First-principles data

| crystal | symmetry | theory | theoretical band gap [eV] |
|---|---|---|---|
| rhombohedral SiNH | #160 | r2SCAN+rVV10 | 3.9 |